First-principles data

SrCa(O2)2 (C2/m) by DFT-HSE06 => computed minimum direct energy gap 5.22 eV
rhombohedral SrLaInSiO6 (R3) by DFT-HSE06 => computed minimum direct energy gap 5.21 eV
tetragonal Be3Al2Si3As8 (P-4) by DFT-HSE06 => computed minimum direct energy gap 1.49 eV, computed SOC-corrected band gap 1.39 eV, ρ 3.98 g/cc, energy above the convex hull of competing phases 49 meV atom⁻¹
orthorhombic RbGa3O5 (P212121) by DFT-HSE06 => computed minimum direct energy gap 4.17 eV, computed SOC-corrected band gap 4.17 eV
tetragonal thallium metaborate (TlBO2) (P41) by DFT-HSE06 => computed minimum direct energy gap 3.72 eV
monoclinic ordered Hf0.75Zr0.25O2 (C2/c) by DFT-HSE06 => computed minimum direct energy gap 6.01 eV
BeScAlO4 (Pnma) by DFT-PBEsol => computed minimum direct energy gap 4.75 eV
tetragonal Ra2Ba2O(O2)3 (P4/nmm) by DFT-HSE06 => computed minimum direct energy gap 3.18 eV, computed SOC-corrected band gap 2.95 eV, ρ 6.74 g/cc, energy above the convex hull of competing phases 22 meV atom⁻¹